DFT results

At the r2SCAN+U level, MoF₄ (Cmmm) shows an E_f of -2.61 eV per atom.